Computed values

r2SCAN meta-GGA predicts that Na substituting for Sr in Sr2OsO6 (P-3, #147) (site fraction 1/6) has a unit-cell parameter a of 5.500 angstrom, a c-axis lattice parameter of 4.356 angstrom, an average distance from the impurity site to the 12 nearest atoms of 2.780 angstrom and a change in average atomic volume of -0.237 %.
DFT (PBEsol) gives Hf3GaC (Cmcm, #63) a unit-cell parameter a of 3.339 angstrom, a unit-cell parameter b of 11.26 angstrom and a c-axis lattice parameter of 8.840 angstrom.